## Ni4Sn3Zr3 (100) (#119), no spin
DFT-r2SCAN results
work function: 4.12 eV

## Ga10Ni3Pd2 (01-12) (#166), no spin
DFT-r2SCAN results
work function: 4.32 eV